Relaxed structures from a DFT study of S on Zn's site at the Zn core of the 30° Shockley partial in ZnS (F-43m)

They can include metastable forms and reference structures, such as a clean host or a free molecule. Learned potentials proposed many of the starting structures, and made any amorphous part.

The defect in the dipole's cell (S289Zn287), relaxed in r2SCAN:
576
Lattice="20.4859 -18.6917 0.9476 19.2474 18.6917 -1.1336 0 0 15.2456" pbc="T T T"
S 10.453 8.929 -0.548
Zn 12.665 9.684 -0.453
Zn 25.904 9.752 -0.538
S 12.689 12.05 -0.454
S 25.899 12.06 -0.495
S 14.907 5.808 -0.391
S 21.552 5.829 -0.359
Zn 17.106 6.579 -0.356
Zn 23.731 6.629 -0.43
S 17.1 8.922 -0.393
S 23.715 8.948 -0.447
Zn 19.302 9.705 -0.394
S 19.317 12.041 -0.377
Zn 14.914 12.792 -0.384
Zn 21.523 12.838 -0.409
Zn 21.61 3.5 -0.266
S 21.556 15.169 -0.343
Zn 17.193 15.933 -0.302
Zn 19.599 0.385 -0.078
S 24.042 -0.392 -0.036
Zn 12.989 0.33 -0.017
S 21.999 -3.498 0.103
Zn 17.552 -2.725 0.096
Zn 24.192 -2.727 0.144
Zn 26.234 0.356 0.09
S 26.521 -6.586 0.246
S 15.384 -3.516 0.168
S 13.263 -6.653 0.35
Zn 28.719 -5.796 0.326
S 28.704 -3.396 0.26
S 29.61 0.759 0.313
Zn 11.033 -2.733 0.385
Zn 8.856 -5.843 0.547
Zn 30.937 -2.866 0.53
S 8.839 -3.549 0.634
S 35.45 -3.549 0.635
Zn 4.522 -2.713 0.737
S 4.591 -0.38 0.846
S 37.799 -0.416 0.76
S 31.364 -0.257 0.795
Zn 35.647 0.398 0.808
Zn 2.434 0.408 0.911
Zn 9.14 0.307 0.967
S 35.765 2.722 0.968
Zn 31.611 3.604 1.01
Zn 4.844 3.517 1.093
S 9.327 2.676 1.224
S 29.438 2.66 1.17
S 31.459 5.875 1.152
Zn 7.127 6.596 1.258
Zn 27.005 6.666 1.329
S 11.56 5.766 1.422
S 27.016 8.965 1.357
Zn 24.814 12.86 1.421
Zn 11.573 3.375 1.471
Zn 24.885 3.524 1.543
S 24.846 5.841 1.475
Zn 13.764 6.548 1.503
Zn 20.429 6.603 1.543
S 13.774 8.912 1.46
S 20.412 8.934 1.511
Zn 15.984 9.679 1.51
Zn 22.606 9.73 1.463
S 16.009 12.028 1.522
S 22.612 12.054 1.489
Zn 18.222 12.811 1.533
S 16.114 2.708 1.617
S 22.73 2.709 1.645
Zn 18.297 3.483 1.644
S 18.239 5.821 1.557
S 18.267 15.151 1.597
Zn 20.484 15.955 1.573
S 20.708 -0.404 1.843
Zn 16.306 0.374 1.827
Zn 22.875 0.378 1.83
S 14.162 -0.413 1.892
S 23.093 -15.947 2.022
S 18.674 -3.509 2.01
Zn 20.856 -2.735 1.995
S 27.319 -0.343 2.027
Zn 18.734 -15.169 2.05
S 18.774 -12.841 2.121
S 25.381 -12.828 2.119
Zn 20.984 -12.052 2.098
S 20.988 -9.719 2.12
Zn 23.195 -8.947 2.13
S 16.549 -6.619 2.146
S 23.177 -6.608 2.099
Zn 18.737 -5.834 2.092
Zn 25.38 -5.842 2.143
S 25.331 -3.505 2.06
Zn 14.254 -2.73 2.07
Zn 27.5 -2.622 2.143
Zn 14.429 -12.038 2.193
S 14.391 -9.736 2.239
S 27.624 -9.731 2.2
Zn 16.586 -8.935 2.161
S 29.843 -6.592 2.241
Zn 29.835 -8.97 2.291
Zn 12.155 -5.873 2.264
S 12.119 -3.588 2.255
Zn 9.969 -8.944 2.379
S 9.952 -6.646 2.435
Zn 32.064 -5.869 2.389
S 32.097 -3.475 2.439
Zn 34.357 -2.765 2.533
S 5.582 -3.516 2.629
Zn 7.796 -2.698 2.56
S 7.838 -0.394 2.749
S 34.479 -0.41 2.684
Zn 38.9 0.392 2.674
S 1.33 -0.397 2.81
Zn 5.712 0.404 2.757
Zn 32.389 0.51 2.885
Zn 34.741 3.543 2.892
S 5.936 2.744 2.999
S 32.504 2.796 2.99
Zn 8.206 3.437 3.115
Zn 30.359 6.646 3.083
S 8.223 5.81 3.172
S 28.163 5.819 3.181
Zn 10.447 6.55 3.31
S 10.453 8.927 3.261
Zn 25.901 9.75 3.27
S 25.898 12.057 3.314
S 12.762 2.669 3.419
Zn 28.001 3.555 3.383
S 14.907 5.807 3.42
Zn 23.726 6.626 3.384
S 17.099 8.921 3.418
S 23.713 8.945 3.363
Zn 12.663 9.687 3.355
Zn 19.301 9.704 3.418
S 19.316 12.04 3.435
S 12.683 12.054 3.35
Zn 14.907 12.8 3.423
Zn 21.522 12.838 3.403
S 25.93 2.682 3.482
Zn 14.949 3.455 3.501
Zn 21.606 3.497 3.541
S 21.549 5.826 3.452
Zn 17.106 6.577 3.456
S 21.556 15.168 3.469
Zn 17.183 15.931 3.506
S 19.432 2.711 3.564
S 10.931 -0.544 3.696
S 17.431 -0.403 3.75
Zn 26.04 0.326 3.743
Zn 19.593 0.381 3.737
S 23.905 -0.432 3.795
Zn 12.989 0.328 3.794
Zn 22.012 -15.168 3.932
S 21.975 -3.52 3.917
Zn 24.167 -2.759 3.937
Zn 17.547 -2.73 3.909
S 19.792 -15.965 3.952
S 22.069 -12.831 4.002
Zn 24.288 -12.058 4.024
Zn 17.697 -12.046 4.034
S 24.304 -9.712 4.04
Zn 19.883 -8.945 4.026
S 19.85 -6.617 4.001
Zn 22.046 -5.851 3.997
S 15.379 -3.522 3.981
S 15.489 -12.838 4.097
S 17.681 -9.726 4.062
Zn 26.519 -8.955 4.099
S 26.519 -6.597 4.058
Zn 15.431 -5.837 4.054
Zn 28.725 -5.819 4.135
S 28.732 -3.445 4.051
Zn 13.281 -8.965 4.155
S 13.256 -6.665 4.162
Zn 11.032 -2.735 4.197
S 11.074 -9.747 4.266
Zn 8.855 -5.846 4.357
S 8.838 -3.552 4.444
S 35.436 -3.54 4.436
Zn 30.957 -2.781 4.362
Zn 4.522 -2.714 4.548
S 31.168 -0.403 4.638
S 37.775 -0.417 4.563
Zn 35.614 0.379 4.616
S 4.59 -0.381 4.658
Zn 2.434 0.407 4.724
Zn 9.142 0.306 4.778
S 35.759 2.708 4.786
Zn 4.844 3.514 4.905
Zn 31.463 3.613 4.92
Zn 29.171 0.563 5.002
S 9.329 2.675 5.035
S 31.445 5.897 4.986
S 29.266 2.818 5.137
Zn 7.126 6.591 5.07
Zn 27.03 6.643 5.124
S 27.021 8.947 5.15
S 11.561 5.766 5.233
Zn 24.815 12.86 5.23
Zn 11.575 3.375 5.282
S 24.854 5.842 5.282
Zn 13.764 6.549 5.313
S 13.772 8.913 5.268
S 20.413 8.934 5.322
Zn 15.982 9.681 5.319
Zn 22.606 9.73 5.274
S 16.005 12.031 5.328
S 22.613 12.054 5.3
Zn 18.219 12.811 5.343
S 16.113 2.708 5.429
Zn 24.853 3.528 5.384
S 18.239 5.82 5.369
Zn 20.428 6.602 5.356
S 18.263 15.151 5.404
Zn 20.481 15.955 5.383
S 22.707 2.713 5.471
Zn 18.296 3.483 5.458
Zn 16.304 0.373 5.641
S 14.16 -0.414 5.704
S 20.687 -0.407 5.673
S 27.285 -0.407 5.696
Zn 22.84 0.389 5.682
S 23.093 -15.948 5.833
S 18.669 -3.512 5.825
Zn 20.851 -2.737 5.81
Zn 18.724 -15.173 5.865
S 18.769 -12.844 5.933
S 25.379 -12.831 5.931
Zn 20.979 -12.054 5.91
S 20.986 -9.72 5.932
Zn 23.193 -8.947 5.942
S 23.178 -6.606 5.91
Zn 18.734 -5.837 5.904
S 25.34 -3.498 5.866
Zn 27.55 -2.759 5.922
Zn 14.252 -2.731 5.883
Zn 14.415 -12.039 6.016
S 27.622 -9.737 6.013
Zn 16.583 -8.937 5.974
S 16.546 -6.621 5.958
Zn 25.382 -5.847 5.951
S 14.388 -9.736 6.053
Zn 29.835 -8.982 6.104
S 29.843 -6.61 6.055
Zn 12.154 -5.875 6.075
S 12.118 -3.59 6.066
Zn 9.971 -8.949 6.187
S 9.952 -6.65 6.242
Zn 32.065 -5.883 6.207
S 32.103 -3.517 6.262
Zn 34.345 -2.772 6.347
S 5.583 -3.517 6.439
Zn 7.797 -2.699 6.37
S 34.473 -0.421 6.502
Zn 38.887 0.389 6.478
S 1.322 -0.397 6.618
S 7.84 -0.395 6.559
Zn 5.714 0.403 6.567
Zn 32.332 0.419 6.572
Zn 34.7 3.522 6.698
S 5.938 2.743 6.81
S 32.483 2.732 6.794
Zn 8.207 3.435 6.926
Zn 30.343 6.678 6.909
S 8.223 5.808 6.984
S 28.145 5.899 7.029
Zn 28.109 3.61 7.057
Zn 10.447 6.547 7.123
S 10.453 8.922 7.076
Zn 25.909 9.745 7.07
S 25.901 12.054 7.119
S 12.763 2.67 7.231
S 14.907 5.808 7.231
Zn 23.734 6.63 7.195
S 17.1 8.922 7.227
S 23.717 8.948 7.172
Zn 12.664 9.68 7.169
Zn 19.302 9.703 7.23
S 12.687 12.042 7.169
S 19.317 12.039 7.243
Zn 14.907 12.797 7.235
Zn 21.523 12.836 7.213
S 25.996 2.739 7.286
Zn 14.95 3.456 7.314
S 21.553 5.833 7.265
Zn 17.107 6.578 7.268
S 21.557 15.166 7.277
Zn 17.182 15.932 7.316
S 19.427 2.715 7.382
Zn 21.596 3.507 7.368
S 10.932 -0.543 7.508
S 17.425 -0.401 7.568
S 24.005 -0.404 7.581
Zn 12.99 0.329 7.607
Zn 19.584 0.386 7.564
Zn 26.137 0.433 7.561
Zn 22.011 -15.169 7.742
S 21.995 -3.503 7.727
Zn 17.548 -2.727 7.723
S 19.792 -15.968 7.761
S 22.068 -12.831 7.812
Zn 17.687 -12.052 7.845
Zn 24.287 -12.057 7.835
Zn 19.882 -8.942 7.838
S 19.857 -6.612 7.812
Zn 22.053 -5.84 7.808
S 15.38 -3.519 7.793
Zn 24.188 -2.743 7.753
S 15.481 -12.853 7.908
S 17.681 -9.728 7.873
S 24.303 -9.711 7.852
Zn 26.519 -8.955 7.909
S 26.521 -6.595 7.869
Zn 15.434 -5.832 7.867
Zn 28.731 -5.833 7.946
S 28.744 -3.45 7.866
Zn 13.286 -8.955 7.97
S 13.26 -6.656 7.975
Zn 11.033 -2.734 8.008
S 11.078 -9.717 8.085
Zn 8.857 -5.845 8.165
S 35.441 -3.544 8.246
Zn 30.981 -2.785 8.173
S 8.839 -3.551 8.255
Zn 4.523 -2.715 8.358
S 37.774 -0.416 8.373
Zn 35.607 0.379 8.415
S 4.592 -0.382 8.466
S 31.175 -0.407 8.455
Zn 2.437 0.407 8.527
Zn 9.143 0.305 8.591
S 35.757 2.708 8.586
Zn 4.847 3.516 8.714
Zn 31.467 3.599 8.716
S 9.328 2.674 8.848
S 31.449 5.892 8.791
S 29.257 2.86 8.938
Zn 7.127 6.594 8.881
Zn 27.019 6.682 8.948
Zn 29.239 0.612 8.957
S 11.56 5.766 9.047
S 27.015 8.982 8.971
Zn 24.818 12.856 9.039
Zn 11.574 3.375 9.094
S 24.854 5.852 9.097
Zn 13.764 6.547 9.125
S 13.774 8.91 9.083
S 20.416 8.936 9.134
Zn 15.983 9.679 9.13
Zn 22.613 9.728 9.088
S 16.009 12.027 9.138
S 22.615 12.053 9.111
S 16.115 2.712 9.244
Zn 24.876 3.537 9.191
S 18.242 5.825 9.182
Zn 20.434 6.605 9.172
Zn 18.221 12.81 9.153
S 18.268 15.149 9.211
Zn 20.485 15.954 9.192
S 22.727 2.716 9.275
Zn 18.298 3.488 9.277
S 14.161 -0.409 9.519
S 20.722 -0.398 9.474
S 27.312 -0.385 9.485
Zn 16.305 0.378 9.459
Zn 22.885 0.391 9.472
S 23.097 -15.948 9.64
S 18.68 -3.505 9.634
Zn 20.862 -2.729 9.621
Zn 18.72 -15.173 9.669
S 18.77 -12.843 9.742
S 25.381 -12.829 9.741
Zn 20.98 -12.052 9.72
S 20.988 -9.716 9.742
S 23.183 -6.599 9.721
Zn 18.74 -5.831 9.715
S 25.351 -3.487 9.679
Zn 14.255 -2.726 9.695
Zn 27.558 -2.747 9.732
Zn 14.413 -12.039 9.823
S 27.623 -9.734 9.824
Zn 16.586 -8.935 9.785
Zn 23.195 -8.941 9.753
S 16.553 -6.617 9.769
Zn 25.388 -5.84 9.763
S 14.392 -9.734 9.864
Zn 29.836 -8.98 9.916
S 29.846 -6.606 9.871
Zn 12.157 -5.867 9.887
S 12.121 -3.583 9.879
Zn 9.969 -8.932 10.004
Zn 32.069 -5.882 10.019
S 9.953 -6.635 10.057
S 32.111 -3.516 10.083
S 5.583 -3.519 10.25
Zn 34.353 -2.773 10.155
Zn 7.797 -2.699 10.181
S 34.487 -0.423 10.315
Zn 38.907 0.392 10.273
S 1.336 -0.399 10.424
S 7.837 -0.394 10.37
Zn 5.711 0.404 10.379
Zn 32.348 0.424 10.375
Zn 34.711 3.526 10.499
S 5.936 2.744 10.622
S 32.498 2.737 10.595
Zn 8.206 3.437 10.738
Zn 30.346 6.682 10.707
Zn 28.099 3.639 10.834
S 8.223 5.811 10.795
S 28.141 5.927 10.844
Zn 10.447 6.55 10.935
S 10.453 8.927 10.89
Zn 25.907 9.753 10.894
S 25.9 12.062 10.937
S 12.762 2.672 11.043
S 14.908 5.809 11.043
Zn 23.74 6.625 11.016
S 17.1 8.924 11.04
S 23.719 8.945 10.989
Zn 12.665 9.679 10.982
Zn 19.303 9.706 11.041
S 12.69 12.043 10.982
Zn 14.913 12.79 11.044
Zn 21.524 12.838 11.024
S 26.002 2.743 11.096
Zn 14.949 3.458 11.126
S 21.559 5.83 11.079
Zn 17.106 6.581 11.079
S 19.317 12.042 11.056
S 21.556 15.168 11.089
Zn 17.194 15.928 11.124
S 19.445 2.718 11.193
Zn 21.621 3.502 11.182
S 10.93 -0.539 11.32
S 17.444 -0.395 11.376
S 24.021 -0.398 11.385
Zn 12.988 0.332 11.419
Zn 19.608 0.388 11.369
Zn 26.16 0.437 11.38
Zn 22.018 -15.166 11.548
S 22.002 -3.498 11.537
Zn 17.555 -2.722 11.533
S 19.801 -15.965 11.561
S 22.072 -12.828 11.622
Zn 24.29 -12.052 11.646
Zn 19.887 -8.937 11.649
S 19.861 -6.607 11.623
Zn 22.057 -5.834 11.62
S 15.387 -3.514 11.603
Zn 24.194 -2.734 11.569
S 15.489 -12.849 11.715
Zn 17.693 -12.048 11.655
S 17.687 -9.725 11.684
S 24.307 -9.705 11.662
Zn 26.522 -8.947 11.72
S 26.525 -6.586 11.681
Zn 15.439 -5.828 11.677
S 28.749 -3.43 11.677
Zn 13.29 -8.95 11.778
S 13.264 -6.651 11.785
Zn 28.734 -5.815 11.757
Zn 11.032 -2.73 11.82
S 11.082 -9.711 11.894
Zn 8.856 -5.84 11.981
Zn 30.985 -2.751 11.979
S 35.452 -3.553 12.051
S 8.839 -3.546 12.068
Zn 4.524 -2.715 12.169
S 37.818 -0.422 12.173
Zn 35.667 0.382 12.191
S 4.591 -0.382 12.279
S 31.189 -0.378 12.28
Zn 2.434 0.408 12.342
Zn 9.14 0.307 12.402
S 35.787 2.71 12.379
Zn 4.845 3.517 12.526
Zn 31.474 3.619 12.499
S 31.461 5.908 12.593
S 9.327 2.676 12.659
S 29.264 2.908 12.699
Zn 7.128 6.598 12.692
Zn 27.025 6.675 12.77
S 27.018 8.977 12.792
Zn 11.572 3.376 12.906
S 11.56 5.767 12.858
S 24.864 5.838 12.919
Zn 13.764 6.549 12.938
S 13.775 8.912 12.896
S 20.414 8.936 12.945
Zn 15.984 9.68 12.943
Zn 22.609 9.731 12.898
S 22.613 12.055 12.923
Zn 24.816 12.86 12.855
Zn 29.308 0.671 13.033
Zn 24.915 3.515 13.032
S 18.24 5.824 12.991
Zn 20.431 6.605 12.979
S 16.009 12.029 12.954
Zn 18.222 12.812 12.966
S 18.267 15.152 13.029
Zn 20.485 15.956 13.005
S 16.116 2.711 13.052
S 22.752 2.715 13.094
Zn 18.298 3.487 13.081
S 14.163 -0.409 13.327
S 20.74 -0.394 13.284
S 27.3 -0.359 13.299
Zn 16.307 0.377 13.263
Zn 22.913 0.388 13.291
S 18.684 -3.501 13.445
Zn 20.867 -2.725 13.432
S 23.094 -15.947 13.453
Zn 18.744 -15.168 13.473
Zn 20.987 -12.047 13.531
S 23.186 -6.595 13.533
Zn 18.744 -5.827 13.526
S 25.35 -3.48 13.493
Zn 14.256 -2.726 13.504
Zn 27.547 -2.703 13.529
S 18.778 -12.839 13.552
S 25.381 -12.827 13.552
Zn 14.426 -12.031 13.628
S 20.992 -9.713 13.554
S 27.625 -9.729 13.635
Zn 16.592 -8.929 13.594
Zn 23.199 -8.937 13.565
S 16.556 -6.613 13.58
Zn 25.388 -5.83 13.574
S 14.398 -9.727 13.673
Zn 29.835 -8.968 13.729
S 29.843 -6.588 13.687
Zn 12.157 -5.867 13.697
S 12.121 -3.583 13.689
Zn 9.971 -8.934 13.814
Zn 32.071 -5.879 13.827
S 9.954 -6.637 13.869
S 32.12 -3.499 13.889
Zn 34.382 -2.792 13.966
Zn 7.796 -2.698 13.995
S 5.582 -3.516 14.063
S 34.612 -0.45 14.108
Zn 32.532 0.426 14.055
Zn 38.9 0.392 14.1
S 1.332 -0.396 14.242
S 7.837 -0.393 14.183
Zn 5.711 0.405 14.191
S 32.566 2.735 14.342
Zn 34.767 3.541 14.291
S 5.935 2.745 14.434
Zn 8.205 3.438 14.549
Zn 30.361 6.682 14.509
Zn 28.137 3.639 14.6
S 8.223 5.812 14.606
S 28.16 5.912 14.675
Zn 10.447 6.551 14.745
S 12.762 2.671 14.853
S 26.063 2.705 14.933
Zn 14.95 3.456 14.936
S 19.436 2.715 14.998
S 10.931 -0.541 15.131
S 17.436 -0.399 15.182
S 19.795 -15.964 15.382
Zn 22.015 -15.167 15.364
S 22.072 -12.829 15.434
S 19.861 -6.606 15.435
Zn 22.057 -5.833 15.433
S 15.5 -12.839 15.523
Zn 24.29 -12.054 15.457
Zn 17.705 -12.041 15.465
S 17.688 -9.72 15.496
S 24.307 -9.707 15.473
Zn 19.889 -8.935 15.461
Zn 26.522 -8.947 15.532
Zn 15.437 -5.829 15.487
Zn 13.291 -8.951 15.587
S 11.084 -9.715 15.706
